Nb2NiSe2S4 in C2/m (at 600 K) was studied in r2SCAN+rVV10, where its median free path (heat carriers) equals 43 nm, its median speed (heat carriers) equals 2.9 km/s and its median lifetime (heat carriers) equals 12 ps.

Within r2SCAN+rVV10, rhombohedral CrHf<sub>3</sub>Se<sub>8</sub> in #166 (absolute temperature 300 K) is found to have a median free path (heat carriers) of 81 nm, a median speed (heat carriers) of 2.1 km/s and a median lifetime (heat carriers) of 32 ps.

monoclinic TiGe<sub>2</sub>O<sub>6</sub> in #15 (absolute temperature 600 K) was studied in r²SCAN, where its median free path (heat carriers) equals 1.7 nm, its median speed (heat carriers) equals 2.5 km/s and its median lifetime (heat carriers) equals 0.76 ps.

Within r²SCAN, CuScSnS4 in Imma (at 600 K) is found to have a median free path (heat carriers) of 50 nm, a median speed (heat carriers) of 2.7 km/s and a median lifetime (heat carriers) of 14 ps.

CaCu2O3 in Pmmn (at 600 K) was studied in r²SCAN, where its median free path (heat carriers) equals 6.9 nm, its median speed (heat carriers) equals 2.8 km/s and its median lifetime (heat carriers) equals 2.6 ps.

Within r²SCAN, olivine-type Na<sub>2</sub>BeF<sub>4</sub> (absolute temperature 300 K) is found to have a median free path (heat carriers) of 10 nm, a median speed (heat carriers) of 2.7 km/s and a median lifetime (heat carriers) of 3.5 ps.

monoclinic SrMgB<sub>2</sub>O<sub>5</sub> in #14 (absolute temperature 600 K) was studied in r²SCAN, where its median free path (heat carriers) equals 7.0 nm, its median speed (heat carriers) equals 2.8 km/s and its median lifetime (heat carriers) equals 2.3 ps.

ScGa(BO3)2 in R-3 (at 300 K) was studied in r²SCAN, where its median free path (heat carriers) equals 41 nm, its median speed (heat carriers) equals 4.5 km/s and its median lifetime (heat carriers) equals 7.9 ps.

Within r²SCAN, monoclinic Ca<sub>2</sub>RhZrO<sub>6</sub> in #14 (absolute temperature 600 K) is found to have a median free path (heat carriers) of 19 nm, a median speed (heat carriers) of 3.7 km/s and a median lifetime (heat carriers) of 4.5 ps.

Within r²SCAN, orthorhombic BaTe<sub>2</sub>O<sub>6</sub> in #63 (absolute temperature 300 K) is found to have a median free path (heat carriers) of 2.7 nm, a median speed (heat carriers) of 2.2 km/s and a median lifetime (heat carriers) of 1.5 ps.

Within r2SCAN+rVV10, δ-GeS<sub>2</sub> (absolute temperature 300 K) is found to have a median free path (heat carriers) of 34 nm, a median speed (heat carriers) of 2.1 km/s and a median lifetime (heat carriers) of 15 ps.

orthorhombic Mg<sub>3</sub>WN<sub>4</sub> in #31 (absolute temperature 600 K) was studied in r²SCAN, where its median free path (heat carriers) equals 82 nm, its median speed (heat carriers) equals 3.4 km/s and its median lifetime (heat carriers) equals 21 ps.